Simulation summary

low-density non-crystalline InGaZnO₄ (mass density 4.75 g/cm³), Zn atom (neighbours O at 1.87, 1.95 and 1.97 Å; nearest metal In at 2.98 Å; 2.03 Å from the defect) at an O vacancy (charge +1; the missing O was bonded to 1 In, 1 Ga and 1 Zn; nearest metals In at 1.8 Å, Zn at 2.0 Å, Ga at 2.8 Å, In at 3.6 Å and Zn at 4.0 Å)
functional: LAK on r2SCAN geometries
remark: not checked against measurements; a learned potential made the glass; the isotropic part lacks core polarization; this form is never the stable one in HSE06
isotropic part of the ⁶⁷Zn hyperfine interaction: 21.1 MHz
⁶⁷Zn hyperfine coupling A_xx (smallest-magnitude principal value): 13.0 MHz
principal ⁶⁷Zn hyperfine coupling constant of intermediate magnitude: 16.0 MHz
⁶⁷Zn hyperfine principal value (largest in magnitude): 34.3 MHz